{"formula": "GaN", "case": "Ru atom occupying a Ga lattice site, charge +2, spin 1/2, about Cs symmetry, nucleus: Ga with 4 N at 1.92 to 2.07 Å, 3.19 Å from the atom with the most spin", "xc": "DD-PBE0 on HSE06 geometries", "nuclear quadrupole coupling constant (NQCC) of gallium-69 [MHz]": 38.6, "Voronoi spin population of the atom [electrons]": 0.013}